Simulation summary

formula  space group  functional  result  lab value
CsYMgSe₃  P2₁/m, no. 11  r2SCAN+rVV10 shifted to the HSE06 gap  n (λ = 589 nm, E at 31° to c) 2.18; 589 nm refractive index along an indicatrix axis inclined at 52° to a 2.28; b-axis refractive index at 589 nm 2.28  -
K₃Bi₂(AsO₄)₃  C2/c, no. 15  r2SCAN shifted to the HSE06 gap  n (λ = 589 nm, E at 43° to c) 1.88; b-axis refractive index at 589 nm 1.90; 589 nm refractive index along an indicatrix axis inclined at 18° to a 1.90  -
Cu₃In₂(PO₄)₄  P2₁/c, no. 14  r2SCAN shifted to the HSE06 gap  n (λ = 589 nm, E at 47° to c) 1.70; b-axis refractive index at 589 nm 1.77; 589 nm refractive index along an indicatrix axis inclined at 30° to a 1.77  -
Rb2TeI4Br2  C2/m  r2SCAN+rVV10 shifted to the HSE06 gap  refractive index nearly perpendicular to (100) at a wavelength of 589 nm 2.49; n (λ = 589 nm, E at 7° to c) 3.01; b-axis refractive index at 589 nm 3.19  -
CuC₁₂N₄H₈Br₂  P1̄, no. 2  r2SCAN+rVV10 shifted to the HSE06 gap  index of refraction at 19° to the b-axis for a wavelength of 589 nm 1.73; 589 nm refractive index along an indicatrix axis inclined at 32° to a 1.91; n (λ = 589 nm, E at 19° to c) 2.11  -
PN₄H₈At  P4/nbm, no. 125  r2SCAN+rVV10 shifted to the HSE06 gap  refractive index for 589 nm light polarised normal to the c axis 1.78; c-axis refractive index at 589 nm 1.71  -
SrAl₂(SeO₃)₄  P1̄, no. 2  r2SCAN shifted to the HSE06 gap  index of refraction at 21° to the b-axis for a wavelength of 589 nm 1.77; n (λ = 589 nm, E at 17° to c) 1.88; refractive index n along [100] at λ = 589 nm 1.92  -
BaCO3  Pmmn  r2SCAN shifted to the HSE06 gap  refractive index n along [100] at λ = 589 nm 1.65; b-axis refractive index at 589 nm 1.83; c-axis refractive index at 589 nm 1.80  BaCO3 (aragonite type, Pnma): refractive index 1.62 (average over the principal directions); BaCO3 (witherite, Pnma): refractive index 1.6 (powder, pigment, direction-averaged)
K₃Al₂H₉  P6₃/mmc, no. 194  r2SCAN shifted to the HSE06 gap  refractive index for 589 nm light polarised normal to the c axis 1.69; c-axis refractive index at 589 nm 1.73  -
CaBi₂O₄  Fdd2, no. 43  r2SCAN shifted to the HSE06 gap with spin–orbit coupling  refractive index n along [100] at λ = 589 nm 2.81; b-axis refractive index at 589 nm 2.93; c-axis refractive index at 589 nm 2.59  -
CsU(AsO4)2  P-3m1  r2SCAN+U shifted to the HSE06 gap  refractive index for 589 nm light polarised normal to the c axis 1.70; c-axis refractive index at 589 nm 1.75  -
C6H9N3O5S  Cc  r2SCAN+rVV10 shifted to the HSE06 gap  n (λ = 589 nm, E at 24° to c) 1.58; b-axis refractive index at 589 nm 1.78; 589 nm refractive index along an indicatrix axis inclined at 41° to a 1.80  -
C₄H₂CuN₂O₂  C2/c, no. 15  r2SCAN+rVV10 shifted to the HSE06 gap  refractive index n along [100] at λ = 589 nm 1.71; b-axis refractive index at 589 nm 1.87; n(589 nm, E ⊥ ab) 2.01  -
CsLaSnI6  P312  r2SCAN+rVV10 shifted to the HSE06 gap  refractive index for 589 nm light polarised normal to the c axis 2.17; c-axis refractive index at 589 nm 2.11  -
PrSI  R3̄m, no. 166  r2SCAN+rVV10 shifted to the HSE06 gap  refractive index for 589 nm light polarised normal to the c axis 2.37; c-axis refractive index at 589 nm 2.30  -
LaPI  C2/m, no. 12  r2SCAN+rVV10 shifted to the HSE06 gap  n (λ = 589 nm, E at 40° to c) 2.77; b-axis refractive index at 589 nm 2.80; 589 nm refractive index along an indicatrix axis inclined at 23° to a 3.02  -